- reaction SiCl4* → SiCl3* + Cl* on Si-terminated IrSi(011) (axes b < a < c) precovered with 2.5 CH2CHCH2 per nm², 1.57 nm² cell: rev-vdW-DF2 (remark: the barrier may be too high, as the path starts above the reactants' lowest state) Si-Cl distance in the transition state (breaking bond) 2.14 Å, magnitude of the transition state's imaginary frequency (rigid slab) 109 cm-1, net Bader charge on the adsorbate in the transition state -0.34 e, zero-point correction to the forward barrier -0.03 eV
- formation of SiCl2SiCl3* and Cl* from Si2Cl6* on the Ni/Si-terminated NiSi(111) slab with CO preadsorbed at a surface density of 6.9 nm⁻², 1.16 nm² cell: rev-vdW-DF2 (remark: the surface itself rearranges; the barrier may be too low, as DFT didn't follow the whole path) Si-Cl distance in the transition state (breaking bond) 3.17 Å, magnitude of the transition state's imaginary frequency (rigid slab) 16 cm-1, net Bader charge on the adsorbate in the transition state -0.60 e, zero-point correction to the forward barrier -0.04 eV
- the reaction SiCl2OC(CH3)(CHC(CH3)(O))* → SiClOC(CH3)(CHC(CH3)(O))* + Cl* on Co/Si-terminated CoSi2(110): rev-vdW-DF2 Si-Cl distance in the transition state (breaking bond) 2.51 Å, magnitude of the transition state's imaginary frequency (rigid slab) 107 cm-1, net Bader charge on the adsorbate in the transition state -1.71 e, zero-point correction to the forward barrier 0.00 eV